1. orthorhombic Zr3FeN(131) in Cmcm, #63: r2SCAN surface energy γ 1.96 J/m^2
2. orthorhombic NaNiB3O7(111) in Cmme, #67, spin-paired calculation: r²SCAN+U (remark: may be polar) surface energy γ 1.30 J/m^2